First-principles data

[RPBE ΔSCF on r²SCAN+rVV10 geometries] uncovered (111) face of copper, surface Cu atom (bonded to 9 Cu, and to Ga of the adsorbate; level with the adsorbate-free surface's top heavy atom; one of 3 alike) beside intact adsorbed GaEt3, coverage 1.14 per nm² (remark: its lab check passed, but had no case like this): copper 2p3/2 electron binding energy below the Fermi level after calibration against a single experimental peak = 932.64 eV, copper 2p3/2 core-electron binding energy shift (ΔCEBE) from the same level in the substrate = -0.17 eV
[PBEsol ΔSCF on r²SCAN+rVV10 geometries] bare Cu2O(111), surface Cu atom (bonded to O; 1.2 Å below the surface's top heavy atom; one of 4 alike) (remark: its lab check passed, but had no case like this; another termination may be more stable; the surface is metastable, as it has a lower form; its calibration, in a metal, may not carry over; less sure for a transition metal in a compound): Cu 2p3/2 binding energy (referenced to the vacuum level, calibrated to one measured line) = 937.51 eV